Computed values

tetragonal Al12Mg3Zn (P4/mmm, no. 123) by r²SCAN => absorption of a small sphere in water (400 to 700 nm) 3.4 μm²/μm³, absorption of a small sphere in water (700 to 1350 nm) 1.5 μm²/μm³
tetragonal BaSbTl2 (P4mm, no. 99) by r2SCAN+rVV10 => absorption of a small sphere in water (400 to 700 nm) 10 μm²/μm³, absorption of a small sphere in water (700 to 1350 nm) 2.7 μm²/μm³